## CdZnW2O8 (P2)
DFT (PBE) results
a-axis lattice constant: 4.910 angstrom
lattice parameter b: 5.973 angstrom
c lattice constant: 5.050 angstrom
crystal density: 7.553 g/cm³
average nearest-neighbour interatomic distance: 1.906 angstrom
β (conventional cell): 91.14 °

## Cu3NbSe3S (R3m, #160)
RPBE results
average electron effective mass: 1.10 m₀

## NaMgAs (P4/nmm), -0.5% uniaxial strain along [100]
r2SCAN meta-GGA results
remark: without LO-TO splitting
highest phonon wavenumber at q = 0 (without LO–TO splitting): 317 cm⁻¹

## BiSb3S6, free-standing 2D crystal
MACE-MPA-0+D3(BJ) (machine-learned potential) results
formation energy: -0.33 eV atom⁻¹